Au$_{2}$FeGeSe$_{4}$ (Pmn2$_{1}$, #31)
functional: HSE06 hybrid DFT
remark: not the ground state
largest local magnetic moment (spin contribution): 3.424 μ_B

Ba$_{3}$La$_{3}$InO$_{9}$ (R3, #146)
functional: SevenNet-l3i5 (machine-learned potential)
V/N: 19.2 Å3/atom

rhombohedral RbK2Cu3P2 (#166)
functional: r2SCAN meta-GGA
orientationally averaged effective hole mass (harmonic average): 0.838 m₀

Ca$_{2}$AlNbO$_{6}$ (C2/m, #12)
functional: HSE06 hybrid DFT
conduction-band effective mass: 1.11 m₀